Q: What does scalar-relativistic Hartree-Fock give for the Na–Cu pair (neutral atoms, isolated) (lowest-energy state found, zero impact parameter, as a function of c.m. collision energy) (remark: not checked against measurements)?
A: The minimum approach distance at an energy of 1 eV is 1.992 Å, the minimum approach distance at an energy of 3 eV is 1.698 Å, the minimum approach distance at an energy of 10 eV is 1.369 Å, the minimum approach distance at an energy of 30 eV is 1.111 Å, the minimum approach distance at an energy of 100 eV is 0.863 Å and the minimum approach distance at an energy of 300 eV is 0.635 Å.

Q: What does scalar-relativistic PBE0 give for the Rb–Te pair (neutral atoms, isolated) (lowest-energy state found, zero impact parameter, as a function of c.m. collision energy) (remark: not checked against measurements)?
A: The minimum approach distance at an energy of 1 eV is 2.282 Å, the minimum approach distance at an energy of 3 eV is 2.138 Å, the minimum approach distance at an energy of 10 eV is 1.872 Å, the minimum approach distance at an energy of 30 eV is 1.569 Å, the minimum approach distance at an energy of 100 eV is 1.238 Å and the minimum approach distance at an energy of 300 eV is 0.950 Å.

Task: estimate the scalar-relativistic PBE0 result for the V–Os pair (neutral atoms, isolated) (lowest-energy state found, zero impact parameter, as a function of c.m. collision energy) (remark: not checked against measurements; lacks spin-orbit coupling, which matters here).
Answer: minimum approach distance at an energy of 1 eV 1.559 Å, minimum approach distance at an energy of 3 eV 1.510 Å, minimum approach distance at an energy of 10 eV 1.399 Å, minimum approach distance at an energy of 30 eV 1.249 Å and minimum approach distance at an energy of 100 eV 1.042 Å

Q: What does scalar-relativistic MP2 give for the O–In pair (neutral atoms, isolated) (lowest-energy state found, zero impact parameter, as a function of c.m. collision energy) (remark: not checked against measurements)?
A: The minimum approach distance at an energy of 1000 eV is 0.4637 Å and the minimum approach distance at an energy of 3000 eV is 0.2994 Å.

Task: estimate the scalar-relativistic r2SCAN result for the F–Y pair (neutral atoms, isolated) (lowest-energy state found, zero impact parameter, as a function of c.m. collision energy) (remark: not checked against measurements).
Answer: minimum approach distance at an energy of 1 eV 1.402 Å, minimum approach distance at an energy of 3 eV 1.360 Å, minimum approach distance at an energy of 10 eV 1.254 Å, minimum approach distance at an energy of 30 eV 1.086 Å, minimum approach distance at an energy of 100 eV 0.860 Å and minimum approach distance at an energy of 300 eV 0.661 Å

Task: estimate the scalar-relativistic MP2 result for the C–Rb pair (neutral atoms, isolated) (lowest-energy state found, zero impact parameter, as a function of c.m. collision energy) (remark: not checked against measurements).
Answer: minimum approach distance at an energy of 1000 eV 0.390 Å and minimum approach distance at an energy of 3000 eV 0.2417 Å

Q: What does scalar-relativistic MP2 give for the Ne–Zr pair (neutral atoms, isolated) (lowest-energy state found, zero impact parameter, as a function of c.m. collision energy) (remark: not checked against measurements; less sure, as one determinant describes the pair poorly)?
A: The minimum approach distance at an energy of 100 eV is 0.905 Å.

Task: estimate the scalar-relativistic CCSD(T) result for the Y–Nb pair (neutral atoms, isolated) (lowest-energy state found, zero impact parameter, as a function of c.m. collision energy) (remark: not checked against measurements; less sure, as one determinant describes the pair poorly).
Answer: minimum approach distance at an energy of 1 eV 1.851 Å, minimum approach distance at an energy of 3 eV 1.765 Å and minimum approach distance at an energy of 10 eV 1.609 Å

Task: estimate the scalar-relativistic CCSD(T) result for the Na–P pair (neutral atoms, isolated) (lowest-energy state found, zero impact parameter, as a function of c.m. collision energy) (remark: not checked against measurements).
Answer: minimum approach distance at an energy of 1000 eV 0.363 Å and minimum approach distance at an energy of 3000 eV 0.2232 Å

Task: estimate the scalar-relativistic ωB97M-V result for the V–La pair (neutral atoms, isolated) (lowest-energy state found, zero impact parameter, as a function of c.m. collision energy) (remark: not checked against measurements).
Answer: minimum approach distance at an energy of 1000 eV 0.612 Å and minimum approach distance at an energy of 3000 eV 0.4382 Å

Task: estimate the scalar-relativistic MP2 result for the Mn–Fe pair (neutral atoms, isolated) (lowest-energy state found, zero impact parameter, as a function of c.m. collision energy) (remark: not checked against measurements).
Answer: minimum approach distance at an energy of 1 eV 1.975 Å, minimum approach distance at an energy of 100 eV 0.887 Å, minimum approach distance at an energy of 300 eV 0.696 Å, minimum approach distance at an energy of 1000 eV 0.512 Å and minimum approach distance at an energy of 3000 eV 0.3549 Å

Q: What does scalar-relativistic LDA give for an isolated pair of neutral Pd and Tl atoms (lowest electronic state found, head-on collision, by centre-of-mass energy) (remark: not checked against measurements; lacks spin-orbit coupling, which matters here)?
A: The minimum approach distance at an energy of 1 eV is 1.947 Å, the minimum approach distance at an energy of 3 eV is 1.875 Å, the minimum approach distance at an energy of 10 eV is 1.721 Å, the minimum approach distance at an energy of 30 eV is 1.520 Å, the minimum approach distance at an energy of 100 eV is 1.256 Å and the minimum approach distance at an energy of 300 eV is 1.003 Å.